Computed values

Within DD-RSH-CAM, interstitial Cr in C (Fd-3m) is found to have a distance between Cr and its nearest neighbor C in the +2 charge state of 1.73 Å, a distance between Cr and its nearest neighbor C in the +1 charge state of 1.72 Å, a distance between Cr and its nearest neighbor C in the 0 charge state of 1.71 Å, a distance between Cr and its nearest neighbor C in the -1 charge state of 1.76 Å and a distance between Cr and its nearest neighbor C in the -2 charge state of 1.77 Å.